{"compound": "CHC adsorbed on Al-terminated D023-ZrAl3(110)", "method": "rev-vdW-DF2", "nearest surface Al distance from adsorbate C [angstrom]": 2.01, "nearest surface Zr distance from adsorbate C [angstrom]": 2.18, "d_C–C of the adsorbed species [angstrom]": 1.46, "r(C–H) within the adsorbate [angstrom]": 1.10}
{"compound": "CN adsorbed on Al-terminated NiAl(100)", "method": "rev-vdW-DF2", "nearest surface Al distance from adsorbate C [angstrom]": 1.99, "nearest surface Ni distance from adsorbate C [angstrom]": 2.24, "nearest surface Al distance from adsorbate N [angstrom]": 1.91, "r(C–N) within the adsorbate [angstrom]": 1.36}
{"compound": "CHCHCH adsorbed on Al-terminated Ni2Al3(10-11)", "method": "rev-vdW-DF2", "nearest surface Al distance from adsorbate C [angstrom]": 2.02, "r(C–H) within the adsorbate [angstrom]": 1.10, "d_C–C of the adsorbed species [angstrom]": 1.41}
{"compound": "SiCHCH2 adsorbed on θ-CuAl2(101) (Al/Cu-terminated)", "method": "rev-vdW-DF2", "nearest surface Al distance from adsorbate C [angstrom]": 2.02, "nearest surface Cu distance from adsorbate C [angstrom]": 2.35, "nearest surface Cu distance from adsorbate Si [angstrom]": 2.40, "nearest surface Al distance from adsorbate Si [angstrom]": 2.54, "longest C–H bond in the adsorbed species [angstrom]": 1.11, "d_C–C of the adsorbed species [angstrom]": 1.52}